TaMoB (P4/mbm), (112) surface by r2SCAN meta-GGA -> surface energy 3.34 J/m2
(CH<sub>7</sub>N<sub>4</sub>)(C<sub>3</sub>H<sub>2</sub>O<sub>5</sub>N<sub>5</sub>) (P-1) by r2SCAN+rVV10 -> energy of formation -0.26 eV/atom
La<sub>2</sub>OSn (I-42d) by a search for surface states (r2SCAN+rVV10, from the crystal's gap and with no slab) (remark: with no slab calculated) -> computed semilocal surface band gap 0.00 eV
Al<sub>3</sub>TaZr<sub>4</sub>(100) (I4/mcm) by GGA-PBEsol -> surface energy 2.11 J/m2
KTlCO3 (C2/m) by r2SCAN+rVV10 -> computed band gap 2.89 eV
Al2O3 (Cc) by r2SCAN+rVV10 -> net moment 0.00 μB/atom
CTiV (I-42d) by r2SCAN meta-GGA -> computed band gap 0.00 eV
palmierite-type Ba<sub>3</sub>O<sub>8</sub>V<sub>2</sub>(0001) by the study of adsorption in HSE06+D4 (starting from r2SCAN's structures) -> adsorption energy of OH by HSE06+D4 2.12 eV
BiNaO<sub>2</sub> (C2/c) by r2SCAN+rVV10 -> density 7.28 g/cm³, energy above competing phases -34 meV/atom, cohesive energy 3.85 eV/atom
15R-ZnS (R3m) by HSE06 hybrid DFT -> energy of formation -0.97 eV/atom; vs experiment: ZnS (zincblende, F-43m): formation enthalpy -206 kJ/mol (298.15 K)
Be<sub>2</sub>MgTe<sub>3</sub> (Cmc2<sub>1</sub>) by r2SCAN meta-GGA -> bulk modulus 51 GPa
Ba<sub>3</sub>MgO<sub>8</sub>Si<sub>2</sub>(010) (C2/c) by r2SCAN meta-GGA -> surface energy 0.92 J/m2
In<sub>2</sub>Se<sub>5</sub> (C2/m) by r2SCAN+rVV10 -> bulk modulus 23 GPa
Ag<sub>2</sub>CdGeTe<sub>4</sub>(102) (I-4) by HSE06, as a correction to r2SCAN+rVV10 (remark: a learned potential puts a cut that couldn't be used 0.06 J/m² lower) -> ionisation energy by HSE06 5.46 eV, electron affinity by HSE06 at the most stable face 4.64 eV
LuMoO<sub>4</sub> (C2/c) by HSE06 hybrid DFT -> computed band gap 1.49 eV
Mn4Co5Ga (R-3m) by r2SCAN meta-GGA -> shear modulus 98 GPa, Young's modulus 248 GPa